GGA-PBEsol gives HfTiSn2C4 in P3m1 a volume per atom of 15 Å^3/atom. PET-OMAD-S (machine-learned potential) predicts that Nb3Bi in Pm-3n has a volume per atom of 19 Å^3/atom.